NiAl2O4 (Pnma) by r2SCAN+U -> volume 9.7 Å³ per atom